Calculated properties

## In2 Ir2 Sr3 (Pbcm)
DFT (r2SCAN) results
calculated band gap with spin-orbit coupling: 0.00 eV

## Ca1 F8 Sr1 Zn2 (I-4)
DFT (r2SCAN) results
mean Bader charge (Sr): 1.73 e
mean Bader charge (Ca): 1.71 e
mean Bader charge (Zn): 1.49 e
mean Bader charge (F): -0.80 e

## Ca1 Co2 N2 (I4/mcm)
DFT (r2SCAN) results
interband ε2 (3 eV): 9.0
interband ε2 (5 eV): 4.9

## NASICON-type NaSn2(PO4)3 (R-3c)
DFT (r2SCAN) results
nearest neighbours (P–O): 1.53 Å
nearest neighbours (Sn–O): 2.01 Å
nearest neighbours (Na–O): 2.45 Å